Simulation summary

| Formula | Space group | System | Theory | ΔQ (0/-1) [amu^½ Å] | ΔR_max between charge states 0 and -1 [Å] |
|---|---|---|---|---|---|
| indium gallium zinc oxide (InGaZnO4) | P2/m, No. 10 | interstitial F atom, with its cations ordered, net spin 1 μB at charge 0 and 0 μB at charge -1 | r2SCAN meta-GGA | 4.83 | 0.57 |